Simulation summary

Calculations on Ca2CdSe3 (space group Cc) with G₀W₀@r2SCAN (with r2SCAN's spin-orbit coupling added) yield a theoretical minimum direct band gap (G0W0+SOC) of 3.75 eV and a theoretical G0W0+SOC direct–fundamental gap difference of 0.01 eV.